Task: estimate the RPBE//r2SCAN+rVV10 result for the reaction Si-H* + MoO2Cl2 → Si-MoO2Cl* + HCl (ligand exchange on a hydrogen-ended surface) on Si(111), with one H on each top Si atom (1.15 nm² cell) (remark: not checked against measurements).
Answer: adsorption energy before reaction (negative if bound) 0.23 eV, reaction energy (from the separated reactants to the separated products) 1.06 eV, reaction energy (from the separated reactants to the adsorbed products, before desorption) 1.10 eV and desorption energy of the gaseous product -0.03 eV